perovskite KVF3, Rb substituting for K, 1 in 8 by r²SCAN (remark: not the ground state) => lattice parameter a 4.133 angstrom, ⟨dNN⟩ (dopant site, 12-fold coordination) 2.959 angstrom, change in average atomic volume 0.443 %